compound; case; method; work function φ [eV]
Ge2LaMgPd2; film with its surfaces parallel to the (10-10) planes, approximately 8 Å thick, indexed in the unit cell of the ordered structure; DFT-HSE06; 4.59